Calculated properties

Ba<sub>3</sub>SbBO<sub>3</sub> (space group P6<sub>3</sub>/mmc, no. 194)
functional: r2SCAN+rVV10
theoretical E<sub>gap</sub>: 1.89 eV

Ti<sub>2</sub>AlN MAX phase, face: (0 0 1), rich: N
functional: r2SCAN meta-GGA
E<sub>surf</sub> of the energetically preferred (001) termination in the N-rich limit: 1.70 J/m^2
Φ of the (001) surface (lowest-energy termination, N-rich limit): 4.00 eV

Sr<sub>2</sub>AgAuO<sub>4</sub> (space group C2/m, no. 12)
functional: HSE06 hybrid DFT
magnetization M: 0.00 Bohr magnetons per atom

Cu<sub>8</sub>Sn (space group I4/mmm, no. 139)
functional: r2SCAN meta-GGA
mass density: 9.19 g/cm³
energy above the lowest-energy combination of other phases: 39 meV per atom
atomisation energy per atom: 3.79 eV/atom
total DOS at the Fermi energy: 0.29 per eV per atom